ZnSc<sub>2</sub>O<sub>4</sub> spinel
functional: ensemble Monte Carlo (on r2SCAN's valleys corrected by HSE06)
average electron velocity over the first 50 nm at 300 kV/cm: 1.30 10⁷ cm/s
electron drift velocity at 300 kV/cm: 1.34 10⁷ cm/s

Ca2SnO4 (Pbam)
functional: ensemble Monte Carlo (on r2SCAN's valleys corrected by HSE06)
average electron velocity over the first 50 nm at 300 kV/cm: 1.57 10⁷ cm/s
electron drift velocity at 300 kV/cm: 1.62 10⁷ cm/s

HfSnO<sub>4</sub> (Pmma), bands: hse06, direction: fastest, kelvin: 300, field: 300, length: 50
functional: ensemble Monte Carlo (on r2SCAN's valleys corrected by HSE06)
average electron velocity over the first 50 nm at 300 kV/cm: 1.59 10⁷ cm/s
electron mobility parallel to the electric field (Monte Carlo): 190 cm²/(V s)

ZnBeO<sub>2</sub> (I-42d)
functional: ensemble Monte Carlo (on r2SCAN's valleys corrected by HSE06)
average electron velocity over the first 50 nm at 300 kV/cm: 1.64 10⁷ cm/s
electron drift velocity at 300 kV/cm: 1.69 10⁷ cm/s

Ca<sub>3</sub>Ga<sub>2</sub>N<sub>4</sub> (C2/c)
functional: ensemble Monte Carlo (on r2SCAN's valleys corrected by HSE06)
average electron velocity over the first 50 nm at 300 kV/cm: 2.09 10⁷ cm/s
electron drift velocity at 300 kV/cm: 1.51 10⁷ cm/s

Mg<sub>2</sub>GeO<sub>4</sub> (Fd-3m)
functional: ensemble Monte Carlo (on r2SCAN's valleys corrected by HSE06)
average electron velocity over the first 50 nm at 300 kV/cm: 1.65 10⁷ cm/s
electron drift velocity at 300 kV/cm: 1.70 10⁷ cm/s

MgGa<sub>2</sub>SiN<sub>4</sub> (Pmn2<sub>1</sub>), bands: hse06, direction: fastest, kelvin: 300, field: 300, length: 50
functional: ensemble Monte Carlo (on r2SCAN's valleys corrected by HSE06)
average electron velocity over the first 50 nm at 300 kV/cm: 2.64 10⁷ cm/s
electron mobility parallel to the electric field (Monte Carlo): 880 cm²/(V s)